Simulation summary

1. Mg5Ni3Ga2 in Cmcm, no spin: r²SCAN density 4.36 g/cm³, cohesive energy 2.96 eV/atom, states at Fermi level 0.449 per eV per atom